Simulation summary

We ran PBEsol+D3(BJ) on Na2TlBiI4Br2 (space group P1) and found that its volume is 36 Å³/atom.

We ran HSE06 on Sn3SSe2 (space group C2/c, monoclinic) and found that its volume is 26 Å³/atom.